DFT results

AcFeO3 (Imma) was studied in HSE06, where its theoretical bandgap energy equals 3.7 eV.
Sn$_2$HfS$_4$ (C2/m, No. 12) was studied in r2SCAN+rVV10, where its theoretical E$_g$ (direct) equals 1.49 eV.